Na9Li4Fe3Zr3Ti5O27 (#143) | HSE06, on the structure from r2SCAN | high-frequency dielectric constant (HSE06) 3.87